compound  system  functional  pre-kick Cl-Si surface-attachment bond length [Å]  pre-recoil Bader charge Q_B of the Cl that receives the kick [e]
Cl-terminated Si(111) (one Cl per surface Si atom)  recoil ejection of Cl from the surface, Cl recoil at polar 50° from the outward normal, random open azimuth, Cl outermost with 1 Cl-Si bond to the surface, 1.15 nm² slab cell, 0 K  r2SCAN meta-GGA  2.06  -0.72